Simulation summary

r2SCAN gives C [Fd-3m] (in shear on (001) along [110], other stresses relaxed) (remark: past the first instability in r2SCAN) a bond length d of the most stretched C–C pair at a shear strain of 21% of 1.782 Å, a bond length d of the most stretched C–C pair at a shear strain of 21.5% of 1.794 Å, a bond length d of the most stretched C–C pair at a shear strain of 21.9% of 1.811 Å and a bond length d of the most stretched C–C pair at a shear strain of 22.3% of 1.822 Å.